formula  symmetry  system  theory  calculated bandgap energy [eV]  observed
hafnium titanium oxide (HfTiO₄)  C2/m, No. 12  -  rev-vdW-DF2  2.76  HfTiO4 (orthorhombic, Pbcn): optical gap 3.42 eV (film, annealed, indirect allowed transition, XPS Hf:Ti 0.38:0.62, optical absorption)
cesium gold oxide (CsAuO)  Cmcm, No. 63  (1 0 0) surface plane, slab thickness = 5.8 Å  HSE06@PBE  2.30  -